Boltzmann equation in r2SCAN gives LiVS2 (space group P31m) (remark: without scattering by spins) a ratio of the lattice thermal conductivity in r2SCAN at 300 K in the best direction to that in the worst of 3.5, a lattice thermal conductivity in r2SCAN at 300 K in the worst direction of 1.59 W/(m K) and a mean lattice thermal conductivity at 300 K by the Boltzmann equation in r2SCAN of 4.19 W/(m K).